DFT results

We ran r²SCAN on intermetallic Mg4Zr3 (I4/mmm) and found that its lowest plasmon is 12.73 eV and its width of hyperbolic range is 0.00 eV.

When the 197Au Mössbauer spectrum of Na2AuSbCl6 (P1) is calculated with r2SCAN+rVV10, the quadrupole splitting (Au) is -3.92 mm/s, the field gradient Vzz (Au) is -36.4 ×10²¹ V/m² and the field gradient's asymmetry (Au) is 0.29.

We ran r²SCAN on Zr3FeZn2 (Cmmm) and found that its mean spins by Hirshfeld partitioning (Fe) is 1.72 μB.

When intermetallic LaZr2Fe9 (R-3m) is calculated with r2SCAN + SOC, the orbital moments (spins along c, La) is -0.008 μB, the orbital moments (spins along c, Zr) is -0.023 μB, the orbital moments (spins along a, La) is -0.013 μB and the orbital moments (spins along a, Zr) is -0.022 μB.

When the N–Mg complex (N_O–Mg_Al) in rhombohedral lanthanum aluminium oxide (R-3c) is calculated with HSE (remark: Mg_Al–N_O(+1) is lower with its parts further apart; the host may rearrange around N_O(+2)), the binding energy (positive if they attract) (Mg_Al(-1) + N_O(+2) → Mg_Al–N_O(+1)) is 0.38 eV.

We ran r²SCAN on La2Ge (Pnma) and found that its field gradient Vzz (Ge) is 0.98 ×10²¹ V/m², its field gradient's asymmetry (Ge) is 0.49, its quadrupole coupling size (Ge) is 4.66 MHz and its highest NQR line (Ge) is 0.762 MHz.

When intermetallic La3CuGa2 (Pnma) is calculated with r²SCAN, the field gradient Vzz (Cu) is 8.12 ×10²¹ V/m², the field gradient's asymmetry (Cu) is 0.16, the quadrupole coupling size (Cu) is 43.2 MHz and the highest NQR line (Cu) is 21.7 MHz.

When S on the F site (S_F) in SrBiS2F (P4/nmm) is calculated with r2SCAN+rVV10 with HSE06 band edges (remark: By its imaginary polar vibration the perfect crystal would distort at 0 K, and these numbers are for the undistorted form), the zero phonon line (hole capture at charge -1) is 1.00 eV, the relaxation energy (hole capture at charge -1) is 0.58 eV, the mean phonon energy (hole capture at charge -1) is 21 meV, the lower bound on the Huang Rhys factor (hole capture at charge -1) is 27.7, the classical barrier to nonradiative capture (hole capture at charge -1) is 0.08 eV and the emission peak if radiative (hole capture at charge -1) is 0.42 eV.

We ran r2SCAN+rVV10 on the MoN(0001)–Bi(0001) interface and found that its work of adhesion (at most twice the metal's surface energy) is 0.49 J/m².

When the potassium zinc antimonide KZnSb (P-6m2) is calculated with r2SCAN+rVV10 shifted to the HSE06 gap, the direct absorption at 589 nm is 10 per μm.

We ran r2SCAN + SOC on intermetallic MnCuAu4 (C2/m) and found that its magnetic anisotropy constant is 0.83 MJ/m³ and its magnetic anisotropy energy is 0.50 meV per magnetic atom.

We ran HSEsol on alpha-dysprosium (remark: 4f moments left out) and found that its spin moment of Dy is 0.36 μB. As measured, it has an ordered moment of 10 μB (hcp, for Dy, approximate).

We ran r²SCAN on RbBaPO4 (rubidium barium orthophosphate) (Pnma) (temp. 300 K) and found that its frequency below which heat is carried (90%) is 181 cm-1.

We ran HSE on a H interstitial (H_i) in titanium ruthenium arsenide Ti2Ru3As2 (R3m) and found that its transition level above valence band (+1/-1) is 0.61 eV and its transition level below conduction band (+1/-1) is 0.28 eV.

When La on Bi's site in Bi2O2(SeO4) (Ccce) (in equilibrium with the phases into which the crystal would decompose) is calculated with r2SCAN with HSE06 band edges, the formation energy with Fermi level in mid gap is 0.15 eV.

We ran r2SCAN + SOC on CdZn4S5 (P3m1) and found that its undoped Seebeck coefficient (a, 900 K) is -662 μV/K and its undoped Seebeck coefficient (c, 900 K) is -1093 μV/K.

When intermetallic Ta6VOs (I4/mmm) is calculated with r²SCAN, the field gradient Vzz (Os) is -1.86 ×10²¹ V/m² and the field gradient's asymmetry (Os) is 0.00.

We ran r²SCAN on the 197Au Mössbauer spectrum of intermetallic MgHf2Au2 (P4/mbm) and found that its quadrupole splitting (Au) is 1.79 mm/s, its field gradient Vzz (Au) is 15.8 ×10²¹ V/m² and its field gradient's asymmetry (Au) is 0.65.

When V3TeBr4Cl3 (P1) is calculated with r2SCAN+U+rVV10, the field gradient Vzz (Te) is 18.3 ×10²¹ V/m² and the field gradient's asymmetry (Te) is 0.54.

When intermetallic Ir2CoGa (P4/mmm) is calculated with r²SCAN, the field gradient Vzz (Ir) is -0.64 ×10²¹ V/m², the field gradient's asymmetry (Ir) is 0.00, the quadrupole coupling size (Ir) is 12.7 MHz, the highest NQR line (Ir) is 6.33 MHz and the field gradient Vzz (Co) is -3.53 ×10²¹ V/m².

We ran r2SCAN shifted to the HSE06 gap on Sr2Ag(BO3)2 (C2/m) and found that its direct absorption at 589 nm is 45 per μm.

When BaCdSbF (P4/nmm) is calculated with HSE06 + SOC, the undoped conductivity over relaxation time (a, 300 K) is 1e-05 ×10¹⁸ per Ω m s and the undoped conductivity over relaxation time (c, 300 K) is 4.1e-07 ×10¹⁸ per Ω m s.

When a Sm self-interstitial (Sm_i) in rhombohedral samarium oxide fluoride (Δμ at the growth limit of lowest defect ΔH_f) is calculated with r2SCAN with HSE06 band edges, the formation energy with Fermi level at valence band top (charge +1) is -0.34 eV.

We ran DD-RSH-CAM on a P-site vacancy (V_P) in Rb2Zn2AsP (P-6m2) (remark: further charges may be stable) and found that its transition level above valence band (+2/+1) is 0.06 eV, its transition level below conduction band (+2/+1) is 1.36 eV, its transition level above valence band (+1/0) is 1.30 eV and its transition level below conduction band (+1/0) is 0.12 eV.